Simulation summary

Calculations on a complex of an As-on-Si substitution and an O vacancy in quartz (silica) (space group P3221) (charge state 0, total spin 1/2, approximate point group C1) with DD-PBE0 on HSE06 geometries yield a net spin on all the As atoms of 0.17 electrons, a net spin on all the O atoms of 0.28 electrons and a net spin on all the Si atoms of 0.55 electrons.